Formula  Case  Method  Remark  Result
RuCl2(CO)* → RuCl2* + CO* on Al-terminated RuAl(100)  -  RPBE//rev-vdW-DF2  the saddle has no imaginary mode on a rigid slab  activation barrier from the adsorbed reactant 1.95 eV
dissociative electron capture by gaseous SnCl3(NH2) to give SnCl2(NH2)⁻ and atomic chlorine  -  ωB97M-V//ωB97X-D3(BJ)  not checked against measurements  thermochemical threshold energy at 0 K 0.20 eV
β-Si3N4(0001) with a mixed termination of 6.0 NH2 nm⁻² and 6.0 NH nm⁻²  etch step (*N)2ZrF2 + H2O(g) → (*N)ZrF2(OH) + *NH (H2O breaking the Zr-N back bond; once the site has reacted with 1 HF; Zr in place of the reacting Si atom; the site also has a dative bond to *NH; the site also has a dative bond to *NH2), cell area 1.50 nm²  RPBE//r2SCAN+rVV10  r2SCAN+rVV10 missed its lab check on barriers  activation barrier (from the adsorbed state) 1.81 eV; transition-state energy (relative to the separated reactants) 1.59 eV; reverse barrier 2.07 eV
α-SiO2(0001) (quartz, bare siloxane termination + 0.7 adsorbed HBr per nm²)  1.44 nm² supercell  rev-vdW-DF2//r2SCAN+rVV10  a rebuilt layer, which a real surface needn't reach  shift of the vacuum level from the unmodified surface (against the potential deep in the slab) -0.17 eV
rearranged form of fluorinated rutile TiO2(110), with terminal F and bridging F, after replacing 1.7 O per nm² by 2 F each  reaction O(surface) + F2(g) → 2 F(surface) + 1/2 O2(g), 1.15 nm² supercell  HSE06//r2SCAN+rVV10  not checked against measurements; a rebuilt layer, which a real surface needn't reach; sensitive to the slab's thickness  mean reaction energy (from zero up to this coverage) -4.13 eV
gas-phase unimolecular decomposition of the TeHCl cation to TeCl + H⁺  -  ωB97M-V//ωB97X-D3(BJ)  not checked against measurements  dissociation energy at 0 K 7.08 eV
Ruddlesden-Popper Sr2ZrO4  (001) film at 0% biaxial strain, space group P42/ncm  DD-PBE0 on r2SCAN+rVV10 geometries  not checked against measurements  theoretical band gap 5.59 eV
cleavage of hydrogen from surface-bound CH3NH, with CH2NH and H both staying adsorbed, on NbSi2(10-12) terminated by silicon  -  optB88-vdW//rev-vdW-DF2  not checked against measurements  reaction energy (each species adsorbed separately) 0.51 eV
a-InGaZnO (In:Ga:Zn = 2:1:1)  Zn atom (bonded to 4 O; 3.11 Å from the defect) at interstitial H (charge +1; as a hydroxyl; nearest metals Zn at 2.3 Å, Zn at 2.3 Å, In at 2.6 Å, Ga at 2.8 Å and In at 3.0 Å)  r2SCAN meta-GGA  such values missed their lab check; a learned potential made the glass  quadrupole coupling C_Q of ⁶⁷Zn 9.1 MHz; field-gradient asymmetry η 0.60
N2H4* → NH2NH* + H* on Mo(110) already carrying 10.7 × 10¹⁴ O adatoms/cm²  supercell area of 1.12 nm²  optB88-vdW//rev-vdW-DF2  the same calculation in rev-vdW-DF2 missed its lab check on clean surfaces' barriers; the layer has a lower arrangement that the search missed; the barrier may be too high, as the path starts above the reactants' lowest state  activation barrier from the adsorbed reactant 1.11 eV; energy of the transition state less that on the clean surface, both relative to the gas 0.24 eV
unsupported 6-cation-layer (001) slab cleaved from ferroelectric o-ZrO2 (Pca21)  polar c axis, 1 O replaced by N on the positive surface and as many H⁺ adsorbed on the negative surface per 27 Å² cell  PBEsol on r2SCAN+rVV10 geometries  not checked against measurements; sensitive to the arrangement of H  vacuum level at the polarization's positive face minus that at its negative face 1.23 eV
free pair of neutral phosphorus and molybdenum atoms  for the lowest-energy unrestricted determinant found  scalar-relativistic r2SCAN  -  expectation value of S² (1.8 Å apart) 3.82; expectation value of S² (2 Å apart) 3.99